When La3ScO6 (space group R-3) is calculated with HSE06, the net spin moment is 0.00 μ_B/atom. We ran phonons at Γ and the response to a field (r2SCAN) on cubic Ca3Zn3Sb4 (space group No. 220) (temperature: 300, bands: hse06, carriers: electrons, doping: 19) and found that its low-frequency dielectric constant used as input to AMSET is 31.9 and its effective polar phonon frequency in energy units is 15 meV. When InI (space group Fm-3m) is calculated with HSE06, the calculated minimum direct energy gap is 1.53 eV. Measurements on Ti2O3 (phase not stated) find a band gap of 0.2 eV (semiconducting phase below 390 K). When Ti2O3 (space group Pbca) is calculated with r2SCAN+U, the calculated E_g is 1.22 eV. We ran r2SCANh on KHI2 (space group P21/c) and found that its V/N is 38.3 Å3/atom. When rhombohedral K4BeP2 (space group No. 166) is calculated with r2SCAN, the bulk modulus B_0 is 19 GPa. When orthorhombic CaNi2O4 (space group No. 62) is calculated with r2SCAN+U, the modulus of elasticity in shear is 56 GPa and the E is 151 GPa. We ran r2SCAN on Mn3Al2Si4 (space group C2) and found that its V/N is 11.9 Å3/atom.